Simulation summary

P-3m1 Ti2O(10-10) on P42/mmc PtS(110) by r2SCAN+rVV10 with HSE06 band edges (remark: this method failed a lab check: a barrier's change between two metals on one substrate) → Schottky barrier Φ<sub>n</sub> 0.39 eV, Schottky barrier Φ<sub>p</sub> 1.18 eV
In(110) [I4/mmm] on top of Si<sub>3</sub>N<sub>4</sub>(10-10) [P31c] by r2SCAN+rVV10 with HSE06 band edges (remark: this method failed a lab check: a barrier's change between two metals on one substrate) → Schottky barrier Φ<sub>n</sub> 4.30 eV, Schottky barrier Φ<sub>p</sub> 1.84 eV
YZn<sub>3</sub>/Si(001) Schottky junction by r2SCAN with HSE06 band edges (remark: this method failed its lab check) → Schottky barrier Φ<sub>n</sub> 0.11 eV, Schottky barrier Φ<sub>p</sub> 1.01 eV
MnAl(001) [P4/mmm] on top of PtGeSe(010) [Pca2<sub>1</sub>] by r2SCAN+rVV10 with HSE06 band edges (remark: this method failed a lab check: a barrier's change between two metals on one substrate) → Schottky barrier Φ<sub>n</sub> 0.15 eV, Schottky barrier Φ<sub>p</sub> 0.75 eV
Zr/GaAs(110) Schottky junction by r2SCAN with HSE06 band edges (remark: this method failed a lab check: a barrier's change between two contacts on one III–V crystal; this method failed a lab check: a barrier's change between two nitrides or other such compounds on Si or Ge) → Schottky barrier Φ<sub>n</sub> 0.48 eV, Schottky barrier Φ<sub>p</sub> 0.74 eV [experimental value: Zr on GaAs: Schottky barrier for electrons = 0.77 eV (film, 1e+16 carriers per cm³, MOCVD-grown GaAs, metal deposited in UHV, I-V)]
ScGa<sub>2</sub>/InP(001) Schottky junction by r2SCAN with HSE06 band edges (remark: this method failed its lab check) → Schottky barrier Φ<sub>n</sub> 0.15 eV, Schottky barrier Φ<sub>p</sub> 1.18 eV
ZrTe<sub>3</sub>/3C-SiC(001) Schottky junction by r2SCAN with HSE06 band edges (remark: this method failed its lab check) → Schottky barrier Φ<sub>n</sub> -0.12 eV, Schottky barrier Φ<sub>p</sub> 2.35 eV
TiRu(110) [Pm-3m] on top of InP(110) [F-43m] by r2SCAN+rVV10 with HSE06 band edges (remark: this method failed a lab check: a barrier's change between two metals on one substrate) → Schottky barrier Φ<sub>n</sub> -0.03 eV, Schottky barrier Φ<sub>p</sub> 1.41 eV
amorphous Si<sub>0.7</sub>Y<sub>0.3</sub>O<sub>1.85</sub>/InGaAs<sub>2</sub> stack by r2SCAN with hybrid band edges (remark: a learned potential made the glass; this method failed its lab check) → CBO (barrier for electrons) 3.739 eV, VBO (barrier for holes) 3.553 eV
HfC/O-terminated diamond(001) Schottky junction by r2SCAN with HSE06 band edges (remark: this method failed its lab check) → Schottky barrier Φ<sub>n</sub> 3.23 eV, Schottky barrier Φ<sub>p</sub> 2.07 eV
NiSi(001) [Pnma] on top of RhF<sub>3</sub>(01-12) [R-3c] by r2SCAN+rVV10 with HSE06 band edges (remark: this method failed a lab check: a barrier's change between two metals on one substrate) → Schottky barrier Φ<sub>n</sub> 1.52 eV, Schottky barrier Φ<sub>p</sub> 1.68 eV
TiB/c-BN(110) Schottky junction by r2SCAN with HSE06 band edges (remark: this method failed its lab check) → Schottky barrier Φ<sub>n</sub> 3.33 eV, Schottky barrier Φ<sub>p</sub> 2.45 eV
P63/mmc Mg(0001) on R-3m B6O(0001) by r2SCAN+rVV10 with HSE06 band edges (remark: this method failed a lab check: a barrier's change between two metals on one substrate) → Schottky barrier Φ<sub>n</sub> 0.03 eV, Schottky barrier Φ<sub>p</sub> 2.77 eV
MoTe<sub>2</sub> monolayer supported on Ir(100) by r2SCAN+rVV10 with HSE06 band edges (remark: this method failed a lab check: a barrier's change between two contacts, against spectra) → Schottky barrier Φ<sub>n</sub> 0.785 eV, Schottky barrier Φ<sub>p</sub> 0.591 eV
LaZn(110) [Pm-3m] on top of CaGeN<sub>2</sub>(110) [I-42d] by r2SCAN+rVV10 with HSE06 band edges (remark: this method failed a lab check: a barrier's change between two metals on one substrate) → Schottky barrier Φ<sub>n</sub> 2.00 eV, Schottky barrier Φ<sub>p</sub> 2.01 eV
AuGa/O-terminated diamond(111) Schottky junction by r2SCAN with HSE06 band edges (remark: this method failed its lab check) → Schottky barrier Φ<sub>n</sub> 4.17 eV, Schottky barrier Φ<sub>p</sub> 1.13 eV
TaN(10-11) [P-62m] on top of HfO<sub>2</sub>(110) [Fm-3m] by r2SCAN+rVV10 with HSE06 band edges (remark: this method failed a lab check: a barrier's change between two metals on one substrate) → Schottky barrier Φ<sub>n</sub> 1.55 eV, Schottky barrier Φ<sub>p</sub> 3.88 eV
Cr<sub>3</sub>Si/InP(001) Schottky junction by r2SCAN with HSE06 band edges (remark: this method failed a lab check: a barrier's change between two contacts on one III–V crystal; this method failed a lab check: a barrier's change between two nitrides or other such compounds on Si or Ge) → Schottky barrier Φ<sub>n</sub> 0.36 eV, Schottky barrier Φ<sub>p</sub> 0.97 eV
NbN/Ge(001) Schottky junction by r2SCAN with HSE06 band edges (remark: this method failed its lab check) → Schottky barrier Φ<sub>n</sub> 0.67 eV, Schottky barrier Φ<sub>p</sub> -0.02 eV
phosphorene monolayer supported on HfSiS by r2SCAN+rVV10 with HSE06 band edges (remark: this method failed a lab check: a barrier's change between two contacts, against spectra) → Schottky barrier Φ<sub>n</sub> 0.788 eV, Schottky barrier Φ<sub>p</sub> 0.73 eV
SrTl(100) [Pm-3m] on top of AlN(10-10) [P6<sub>3</sub>mc] by r2SCAN+rVV10 with HSE06 band edges (remark: this method failed a lab check: a barrier's change between two metals on one substrate) → Schottky barrier Φ<sub>n</sub> 2.95 eV, Schottky barrier Φ<sub>p</sub> 2.70 eV
film of Nb(110) on HfO<sub>2</sub>(110) (polar orthorhombic hafnia structure) by r2SCAN+rVV10 with HSE06 band edges → Schottky barrier Φ<sub>n</sub> 1.96 eV
P63/mcm Sc5Ge3(0001) on P21 Te2O5(100) by r2SCAN+rVV10 with HSE06 band edges (remark: this method failed a lab check: a barrier's change between two metals on one substrate) → Schottky barrier Φ<sub>n</sub> 0.03 eV, Schottky barrier Φ<sub>p</sub> 3.31 eV
amorphous Zn<sub>0.6</sub>Sc<sub>0.4</sub>O<sub>1.2</sub>/GaN stack by r2SCAN with hybrid band edges (remark: a learned potential made the glass; this method failed a lab check: barrier for electrons) → CBO (barrier for electrons) 0.457 eV
ScAl<sub>3</sub>/O-terminated diamond(001) Schottky junction by r2SCAN with HSE06 band edges (remark: this method failed its lab check) → Schottky barrier Φ<sub>n</sub> 3.10 eV, Schottky barrier Φ<sub>p</sub> 2.20 eV
Ti<sub>5</sub>Si<sub>3</sub>(0001)/Si(111) interface with In substituted for Si, 1.95×10¹⁴ cm⁻² by r2SCAN meta-GGA (remark: another sort of site lies lower; an idealized interface; this method failed its lab check) → barrier height for electrons (Φ<sub>B</sub>,n) 0.52 eV, Φ<sub>Bp</sub> 0.26 eV
Pd<sub>3</sub>Sn/Ga<sub>2</sub>AsP(001) Schottky junction by r2SCAN with HSE06 band edges (remark: this method failed its lab check) → Schottky barrier Φ<sub>n</sub> 1.15 eV, Schottky barrier Φ<sub>p</sub> 0.66 eV
Y substituting for Ni at the type-B NiSi<sub>2</sub>(111)/Si(111) interface, 1.95×10¹⁴ cm⁻² by r2SCAN meta-GGA (remark: another sort of site lies lower; the Fermi level reaches a band edge; a lone dopant may differ; an idealized interface; this method failed its lab check) → barrier height for electrons (Φ<sub>B</sub>,n) 0.02 eV, Φ<sub>Bp</sub> 0.76 eV
Co/In<sub>2</sub>AsP(001) Schottky junction by r2SCAN with HSE06 band edges (remark: this method failed a lab check: a barrier's change between two contacts on one III–V crystal; this method failed a lab check: a barrier's change between two nitrides or other such compounds on Si or Ge) → Schottky barrier Φ<sub>n</sub> 0.02 eV, Schottky barrier Φ<sub>p</sub> 0.73 eV
N in place of Si at the interface of Er3Si5(11-21) on Si(001), 1.69×10¹⁴ per cm² by HSE06 hybrid DFT (remark: another sort of site lies lower; a lone dopant may differ; an idealized interface; the same calculation in r2SCAN failed its lab check) → barrier height for electrons (Φ<sub>B</sub>,n) 0.73 eV, Φ<sub>Bp</sub> 0.42 eV
Nb<sub>2</sub>AlC/Si(110) Schottky junction by r2SCAN with HSE06 band edges (remark: this method failed its lab check) → Schottky barrier Φ<sub>n</sub> 0.30 eV, Schottky barrier Φ<sub>p</sub> 0.82 eV
YSn<sub>3</sub>/diamond(111) Schottky junction by r2SCAN with HSE06 band edges (remark: this method failed its lab check) → Schottky barrier Φ<sub>n</sub> 4.07 eV, Schottky barrier Φ<sub>p</sub> 1.23 eV